DFT results

m-hafnium(IV) oxide, complex of a Cu interstitial defect and O-site N, defect charge +2, O site with CN = 3, host d(O–Hf) = 2.04–2.14 Å by r2SCAN meta-GGA => Bader charge of one O atom 3.7 Å from the defect center -1.29 e, Bader charge of one O atom 3.8 Å from the defect center -1.34 e, Bader charge of one Hf atom 4.2 Å from the defect center 2.67 e, Bader charge of one O atom 4.4 Å from the defect center -1.34 e, Bader charge of one O atom 5.2 Å from the defect center -1.34 e
AbbA BccB AbbA BaaB-stacked 4-layer GaS, site letters run upward through the stack, cations lowercase and anions uppercase by rev-vdW-DF2 with spin-orbit coupling (remark: not checked against measurements) => VBM relative to the vacuum level above (at 0.10 of the way from Γ to K) -5.915 eV, layer-projected weight of the valence band maximum (VBM) on layer 1 from the bottom 14 %, layer-projected weight of the valence band maximum (VBM) on layer 2 from the bottom 38 %, layer-projected weight of the valence band maximum (VBM) on layer 3 from the bottom 35 %, layer-projected weight of the valence band maximum (VBM) on layer 4 from the bottom 12 %, conduction band edge at Γ with respect to the vacuum level above the slab -4.166 eV
amorphous phase of In-Ga-Zn-O with 1:3:2 cation stoichiometry, In atom (bonded to 5 O; to 6 O without the defect; 3.57 Å from the defect) at an O vacancy (charge +2; the missing O was bonded to 3 Ga; nearest metals Ga at 1.9 Å, Ga at 2.1 Å, Ga at 2.4 Å, Ga at 3.3 Å and Ga at 3.3 Å) by r2SCAN meta-GGA (remark: not checked against measurements; a learned potential made the glass; includes a lasting rearrangement of the glass; without the cell's charged background, about 0.2 eV higher per unit of positive charge; with the core hole its sign may differ) => In 1s XPS binding energy shift (initial-state approximation) referenced to the mean of all In sites in the defect-free film 0.41 eV, initial-state In 1s core-level shift (CLS) from the same atom's binding energy in the pristine structure -0.06 eV
mono-H-terminated Ge(110), one H per top-layer Ge, etch step (*Ge)(*GeH)GeBr2 + Br(g) → (*GeH)GeBr3 + *Ge• (Br• breaking the Ge-Ge back bond; once the site has reacted with 1 HBr), periodic surface cell, 1.36 nm² in area by r2SCAN+rVV10 (remark: without the halogen atom's spin-orbit coupling) => zero-point energy correction to the reaction energy, from separated reactants to product 0.02 eV